amorphous In-Ga mixed oxide with a molar In-to-Ga ratio of 1:1, 36 In atoms, quenched, defect-free, sample ID 8 by r2SCAN (remark: not checked against measurements; a learned potential made the glass) → σ of the initial-state In 1s CLS over atoms 0.26 eV, initial-state min(E_B) − ⟨E_B⟩ for In 1s -0.53 eV, highest In 1s binding energy shift from the atoms' average in the initial-state approximation 0.40 eV